At the r2SCAN level, B8Pd15V (Cm, No. 8) shows a bulk modulus K of 177 GPa.

At the r2SCANh level, BiSe2Tl (R-3m, No. 166) shows a magnetic moment per atom of 0.0 μB/atom.

According to a search for hops corrected in HSE06 (with a learned potential, which alone relaxed some or all structures), monoclinic LaNbO4 (ion: Cu, by: interstitial, directions: 1) (remark: here with no correction for the supercell's size) has a HSE06 migration barrier of interstitial Cu along the lowest-energy path of 0.532 eV.

According to RPBE, the (101) face of CrFe11Si4 (P4mm, No. 99) (slab: large) has a RPBE-calculated hydrogen adsorption energy ΔE_H* of -0.70 eV, a CH3 adsorption energy (RPBE) of 0.44 eV and a RPBE ΔΔE_ads (H − CH3) of -1.14 eV.